Simulation summary

RhLaSb (P6₃/mmc) by r2SCAN+rVV10 => minimum Rh–Sb interatomic distance 2.60 angstrom, minimum La–Rh interatomic distance 3.35 angstrom
RbAuSe₂O₈ (P1̄) by r2SCAN => minimum Se–O interatomic distance 1.61 angstrom, minimum Au–O interatomic distance 1.99 angstrom, minimum Rb–O interatomic distance 2.96 angstrom
Al₂Zn₃Ag (Pmc2₁) by r2SCAN => minimum Zn–Al interatomic distance 2.62 angstrom, minimum Ag–Zn interatomic distance 2.66 angstrom
AgBa₆I₅ (C2/m) by r2SCAN+rVV10 => minimum Ag–Ba interatomic distance 3.29 angstrom, minimum Ba–I interatomic distance 3.48 angstrom
Ba2SmMoO6 (P-1) by r2SCAN+U => minimum Mo–O interatomic distance 1.91 angstrom, minimum Sm–O interatomic distance 2.29 angstrom, minimum Ba–O interatomic distance 2.79 angstrom
Sr2Ga (C2/m) by r2SCAN => nearest-neighbour Ga–Ga distance 2.62 angstrom, minimum Sr–Ga interatomic distance 3.33 angstrom
C8H18MnN16O6 (P-1) by r2SCAN+rVV10 => minimum O–H interatomic distance 0.98 angstrom, minimum C–H interatomic distance 1.08 angstrom, minimum N–H interatomic distance 1.08 angstrom, nearest-neighbour N–N distance 1.29 angstrom, minimum C–N interatomic distance 1.33 angstrom, minimum Mn–O interatomic distance 2.18 angstrom
Ba5CaAu4 (C2/m) by r2SCAN => minimum Ca–Au interatomic distance 3.15 angstrom, minimum Ba–Au interatomic distance 3.18 angstrom
Ca2LaNi8Pt (R-3m) by r2SCAN => nearest-neighbour Ni–Ni distance 2.42 angstrom, minimum Ni–Pt interatomic distance 2.61 angstrom, minimum La–Ni interatomic distance 2.89 angstrom, minimum Ca–Ni interatomic distance 2.94 angstrom
Zr₂SbAs (P6₃/mmc) by r2SCAN => minimum Zr–As interatomic distance 2.69 angstrom, minimum Zr–Sb interatomic distance 2.96 angstrom
RhPd₅Te₁₂ (C2/m) by r2SCAN+rVV10 => minimum Rh–Te interatomic distance 2.65 angstrom, minimum Pd–Te interatomic distance 2.69 angstrom
Ca3PtZn2 (Pnma) by r2SCAN => minimum Pt–Zn interatomic distance 2.57 angstrom, minimum Ca–Pt interatomic distance 2.98 angstrom
YPbF₅ (C2/c) by r2SCAN => minimum Y–F interatomic distance 2.24 angstrom, minimum Pb–F interatomic distance 2.55 angstrom
UBa₂Li₂Se₅ (C2/m) by r2SCAN+rVV10 => minimum Li–Se interatomic distance 2.44 angstrom, minimum U–Se interatomic distance 2.78 angstrom, minimum Ba–Se interatomic distance 3.21 angstrom
Ac₂PbS₄ (I4̄2d) by r2SCAN+rVV10 => minimum Ac–S interatomic distance 3.01 angstrom, minimum Pb–S interatomic distance 3.03 angstrom
PbCdInBr5 (C2/c) by r2SCAN+rVV10 => minimum Cd–Br interatomic distance 2.61 angstrom, minimum Pb–Br interatomic distance 2.94 angstrom, minimum In–Br interatomic distance 3.07 angstrom
Zn₂Pd₈P (P4/mmm) by r2SCAN => minimum Pd–P interatomic distance 2.40 angstrom, nearest-neighbour Pd–Pd distance 2.75 angstrom, minimum Pd–Zn interatomic distance 2.75 angstrom
GaAg₅Br₈ (I4̄m2) by r2SCAN+rVV10 => minimum Ga–Br interatomic distance 2.35 angstrom, minimum Ag–Br interatomic distance 2.58 angstrom
Tb7MnI12 (R-3) by r2SCAN+rVV10 => minimum Tb–Mn interatomic distance 2.69 angstrom, minimum Tb–I interatomic distance 3.04 angstrom
Ni₈As (I4/mmm) by r2SCAN => nearest-neighbour Ni–Ni distance 2.44 angstrom, minimum Ni–As interatomic distance 2.49 angstrom
WVNaO₆ (Cm) by r2SCAN => minimum V–O interatomic distance 1.61 angstrom, minimum W–O interatomic distance 1.73 angstrom, minimum Na–O interatomic distance 2.34 angstrom
MnRhCu2 (P4/mmm) by r2SCAN => nearest-neighbour Cu–Cu distance 2.58 angstrom, minimum Mn–Rh interatomic distance 2.58 angstrom
AgSc₂Y (Immm) by r2SCAN => minimum Sc–Ag interatomic distance 2.93 angstrom, minimum Y–Ag interatomic distance 3.11 angstrom
Al₃NiY₂ (P6₃/mmc) by r2SCAN => minimum Ni–Al interatomic distance 2.65 angstrom, minimum Y–Al interatomic distance 3.13 angstrom